1. Ta2K4S11 (space group P-1, #2): r2SCAN+rVV10 average K Bader charge 0.84 e, average Ta Bader charge 2.13 e, average S Bader charge -0.69 e
2. BeB2C2 (space group Pmmn, #59): DFT-r2SCAN elastic constant C11 772 GPa, elastic constant C12 -0.1 GPa, elastic constant C13 131 GPa, elastic constant C22 279 GPa, elastic constant C23 0.0 GPa, elastic constant C33 775 GPa
3. BaCoO2Br (space group Cmcm): r2SCAN+U (remark: One compound that might be among its lowest competing phases, Ba2Co4O7Br (structure by analogy, space group R-3m, with 28 atoms in its primitive cell), went uncalculated, so the energy above the hull may be too low) energy above the convex hull 15 meV atom⁻¹
4. Mg3PN (space group R-3c, #167): DFT-r2SCAN formation energy -0.89 eV atom⁻¹